Simulation summary

When Fe2VCSn (P4/mmm) is calculated with WC (remark: not the ground state; doubtful: it includes the strain energy of another functional's geometry), the energy of formation is -0.10 eV per atom.
When URhSb (F-43m) is calculated with LDA, the energy of formation is -0.33 eV per atom.
We ran r²SCAN on W7Rh6 (R-3m) and found that its energy of formation is 0.06 eV per atom.
We ran PBEsol on Sr2Ni3Sb4 (P-4m2) and found that its energy of formation is -0.57 eV per atom.
We ran r²SCAN on ordered Al0.5Ga0.5 (Pm-3m) and found that its energy of formation is 0.16 eV per atom.
We ran PBEsol on H4FeNBr3 (P63) and found that its energy of formation is -0.62 eV per atom.
When MnFe3Co2 (Pm) is calculated with PBEsol, the energy of formation is 0.07 eV per atom.
We ran SevenNet-0 (machine-learned potential) on VMoCo8 (P4/m) and found that its energy of formation is -0.13 eV per atom.
When argyrodite Li6PO5Cl is calculated with RPA@r2SCAN, the energy of formation is -2.39 eV per atom.
We ran r2SCAN+D3(BJ) on CI3F3Si (C2/m) and found that its energy of formation is -1.19 eV per atom.
When CrTi2HfN4 (R3m) is calculated with MACE-MPA-0 (machine-learned potential), the energy of formation is -1.43 eV per atom.
When CsHgZn3As3 (Pmm2) is calculated with PBEsol+D3, the energy of formation is -0.18 eV per atom.
When IrPtPdSi3 (P4mm) is calculated with MACE-MPA-0 (machine-learned potential) (remark: doubtful: it relaxed to a cell whose proportions differ from the given one's by over 8%), the energy of formation is -0.28 eV per atom.
We ran TPSS on CaZn (Pm-3m) (remark: doubtful: it includes the strain energy of another functional's geometry) and found that its energy of formation is -0.19 eV per atom.
We ran rVV10 on Pd3Nb2S8 (P-3m1) and found that its energy of formation is -0.69 eV per atom.
We ran RPA@r2SCAN on IrPtNi2Al4 (R-3m) and found that its energy of formation is -0.79 eV per atom.
We ran HSE06+D3(BJ) on ordered Hf0.75Zr0.25S2 (R-3m) (remark: doubtful: it includes the strain energy of another functional's geometry) and found that its energy of formation is -1.84 eV per atom.
We ran PBEsol on Sr5Se4Te (I4/m) and found that its energy of formation is -1.99 eV per atom.
We ran PET-OMat-S (machine-learned potential) on W4Ru2CoCu (Amm2) and found that its energy of formation is 0.14 eV per atom.
We ran WC on Pd6CdSb (P4/mmm) (remark: doubtful: it includes the strain energy of another functional's geometry) and found that its energy of formation is -0.33 eV per atom.
We ran MS-PBEl on LaLu5IrSe2 (Amm2) (remark: doubtful: it includes the strain energy of another functional's geometry) and found that its energy of formation is -0.82 eV per atom.
We ran PBEsol+D3 on C14H4Br6N4 (P-1) and found that its energy of formation is 0.05 eV per atom.
We ran AM05 on NbMoPtAl5 (Pmm2) (remark: doubtful: it includes the strain energy of another functional's geometry) and found that its energy of formation is -0.47 eV per atom.
When Co6Li2CdSi3 (Cmmm) is calculated with HSE06 (remark: doubtful: it includes the strain energy of another functional's geometry), the energy of formation is 0.01 eV per atom.
When SnAg2SbBi2 (Cm) is calculated with HSE06, the energy of formation is 0.10 eV per atom.
When argutite (germanium(IV) oxide) is calculated with HSE06 (remark: doubtful: two programs disagree under PBEsol), the energy of formation is -1.69 eV per atom. In experiments on it, the formation enthalpy is -580.2 kJ/mol, or -2.0045 eV/atom (crII, 298.15 K).
When W2RuNi (P4/mmm) is calculated with SCAN, the energy of formation is 0.01 eV per atom.
When RuCo2IrRh2Al6 (Fmm2) is calculated with MACE-MPA-0 (machine-learned potential), the energy of formation is -0.84 eV per atom.
When TaAlN (P4/nmm) is calculated with LAK, the energy of formation is -0.63 eV per atom.
When Sr2Zn3Ga4Si (P-4m2) is calculated with r²SCAN, the energy of formation is -0.38 eV per atom.
When NbRh (P2/m) is calculated with LDA (remark: doubtful: it includes the strain energy of another functional's geometry), the energy of formation is -0.41 eV per atom.
When Ag7In (Fmmm) is calculated with TPSS (remark: doubtful: it includes the strain energy of another functional's geometry), the energy of formation is -0.04 eV per atom.